| Crystal | Method | Remark | Energy of the quartet relative to the doublet [kJ/mol] |
|---|---|---|---|
| gaseous Rh(CH3O)F5 | PW6B95-D3(BJ)//ωB97X-D3(BJ) | spin-contaminated; a ground state's spin is unsure | -3.1 |